Calculated properties

Crystal; Space group; Functional; Result
CaSrSe2; P63/mmc; r2SCAN+rVV10; "EFG tensor eigenvalue Vzz for Sr -3.68 ×10²¹ V/m²; EFG asymmetry (Sr) 0.00; Sr NQCC (absolute value) 27.2 MHz; frequency of the uppermost Sr NQR line 4.53 MHz; EFG tensor eigenvalue Vzz for Ca 0.182 ×10²¹ V/m²; EFG asymmetry (Ca) 0.00"
GaIn5S7; P21/m; r2SCAN shifted to the HSE06 gap; "long-wavelength limit of the optical refractive index n∞ 2.84; high-frequency dielectric constant 8.05; RI at 589 nm 3.18; long-wavelength Δn 0.047; birefringence value (Δn) at λ = 589 nm 0.124; optical absorption edge at 1 μm⁻¹ (direct transitions only) 1.73 eV"
ZnNi6Zr2; P-3m1; DFT-r2SCAN; "plasma energy 3.59 eV; rms electron group velocity at EF 3.42 ×10⁵ m/s; bulk resistivity × electron mean free path 13.9 ×10⁻¹⁶ Ω m²; minimum unscreened plasma frequency 2.94 eV; maximum plasma energy ħω_p 4.62 eV; best-axis ρλ 8.98 ×10⁻¹⁶ Ω m²"
Cu2La2Si; C2/m; DFT-r2SCAN; "3p orbital population per Si atom (occupied states) 3.2; barycentre of the filled part of the Si 3p band referenced to the Fermi energy -2.26 eV"
La2AgO2; I4/mmm; DFT-r2SCAN; "2p orbital population per O atom (occupied states) 4.7; barycentre of the filled part of the O 2p band referenced to the Fermi energy -5.02 eV"
Sn2BiAgTe4; P2/m; r2SCAN+rVV10; calculated band-gap energy (incl. SOC) 0.00 eV
AlSr3N3; P63/m; DFT-r2SCAN; "DOS effective mass md* of the conduction band 0.25 m₀; CB effective density of states at 300 K 3.2e+18 per cm³; gap to the next-higher conduction band 1.60 eV; hole mass 2.4 m₀; valence-band density-of-states effective mass 4.8 m₀; effective density of states at the valence band edge at 300 K 2.6e+20 per cm³"
CrAlSc2S6; R3; DFT-r2SCAN; heat of formation -1.6 eV atom⁻¹